When a two-dimensional crystal of Hf2ZrS2Se4 is calculated with DFT (PBEsol), the electron affinity (EA) is 5.15 eV. When RaCoO6At (11-20) (P312) (film 5.2 angstroms in thickness) is calculated with DFT-LDA, the electron affinity (EA) is 5.22 eV. When a sheet of InGa3Se3S is calculated with optPBE-vdW, the electron affinity (EA) is 4.32 eV. When the (100) surface of KAg3Te2 (C2/m) (15.7 Å film) is calculated with HSE06 hybrid DFT, the electron affinity (EA) is 3.38 eV. When Ge3Si2 (001) (I41/amd) (20.9-Å-thick slab passivated with hydrogen) is calculated with DFT (PBEsol), the electron affinity (EA) is 3.96 eV. We ran HISS on CaAg2GeF8 (010) (Cmmm) (film 7.6 angstroms in thickness) and found that its electron affinity (EA) is 3.34 eV. When B5As3Sb2 (100) (C2) (film 7.8 angstroms in thickness) is calculated with HSE06 hybrid DFT, the electron affinity (EA) is 4.84 eV. We ran HSE06 hybrid DFT on the (110) surface of BaPo (Fm-3m) (12.5 Å film) and found that its electron affinity (EA) is 2.38 eV. We ran HSE12 on Si4C3Ge (110) (Pmc21) (film 8.6 angstroms in thickness) and found that its electron affinity (EA) is 3.87 eV. We ran DFT-LDA on the (010) face of AgGaTe2 (silver gallium telluride) (P21/c) (film 8.2 angstroms in thickness) and found that its electron affinity (EA) is 4.17 eV. When EuFCl (100) (P4/nmm) (film 6.0 angstroms in thickness) is calculated with r2SCAN meta-GGA, the electron affinity (EA) is 1.41 eV. We ran r²SCAN+D3(BJ)-ATM+SOC on a two-dimensional crystal of YSI (Pmmn) (number of layers: 2) and found that its electron affinity (EA) is 3.71 eV. We ran r2SCAN meta-GGA on AlBAs2 (11-20) (R3m) (film 3.7 angstroms in thickness) and found that its electron affinity (EA) is 4.29 eV. We ran MGGAC on Al2V2O7 (001) (C2/c) (film 9.7 angstroms in thickness) and found that its electron affinity (EA) is 5.24 eV. When a two-dimensional crystal of WMoSSe3 (P21/m) (1L) is calculated with TM (remark: doubtful), the electron affinity (EA) is 3.86 eV. When MgHgI2 (11-20) (R-3m) (film 12.3 angstroms in thickness) is calculated with r2SCAN meta-GGA, the electron affinity (EA) is 3.25 eV.